crystal & space group & case & method & result \\
\hline
C$_{14}$H$_{22}$CuN$_{4}$ & #2 & external pressure of 0.5 GPa & LDA & calculated energy band gap 1.09 eV \\
Fe$_{4}$CoGa$_{5}$ & #123 & biaxial ε$_{∥}$ = +1%, (001) plane & PBEsol & near-Fermi-level density of states (DOS, window half-width ≈ 0.2 eV) 0.970 states/eV per atom; spin polarization P close to the Fermi level -67.29 %; max. atomic spin moment m$_{s}$ 0.776 μB; strain energy 1.571 meV per atom; direction-averaged in-plane stress σ$_{ip}$ (positive for tension) 2.374 GPa \\